Within HSE06 + spin-orbit coupling, p-type carriers in CaSnF<sub>6</sub> [Fm-3m, #225] (remark: The holes are so heavy that they may hop rather than move in bands, which the calculation assumes) is found to have an absolute Seebeck coefficient S(T = 900 K) at doping level N = 1e+18 cm⁻³ of 903 uV/K, an absolute Seebeck coefficient S(T = 900 K) at doping level N = 1e+19 cm⁻³ of 705 uV/K, an absolute Seebeck coefficient S(T = 900 K) at doping level N = 1e+20 cm⁻³ of 506 uV/K and an absolute Seebeck coefficient S(T = 900 K) at doping level N = 1e+21 cm⁻³ of 308 uV/K.